Computed values

HSE run on cubic aluminum phosphide, B_P center, neutral, 2 unpaired electrons (remark: rough, as its electronic state depends on the k-points) finished: distance between B and its nearest Al neighbour = 2.19 Å, interatomic distance r(B–Al) to the 2nd through 3rd closest Al atoms = 2.22 Å, d(B–Al) for the 4th nearest Al atom = 2.27 Å